DFT results

When the reaction Ru(cod)(CO)3(g) + 11 O2(g) → Ru(s) + 8 CO2(g) + 3 CO(g) + 6 H2O(g) (cod: 1,5-cyclooctadiene) is calculated with CCSD(T) with measured sublimation enthalpies, the reaction enthalpy at 298 K is -47.55 eV.
When the reaction Mo(N(CH3)2)4(g) → Mo(s) + 4 CH3NCH2(g) + 2 H2(g) is calculated with ωB97M(2) with measured sublimation enthalpies (remark: the same calculation in ωB97M-V missed its lab check), the reaction enthalpy at 298 K is 2.33 eV.
When the reaction of IrF6 vapor with 3 equiv of H2 gas yielding solid iridium and 6 equiv of HF gas is calculated with CCSD(T) with measured sublimation enthalpies, the reaction enthalpy at 298 K is -7.90 eV.